Computed values

Task: estimate the r²SCAN result for Cs$_2$I$_6$KSb (Fm$\bar{3}$m, cubic).
Answer: electron effective mass m* 0.42 m_0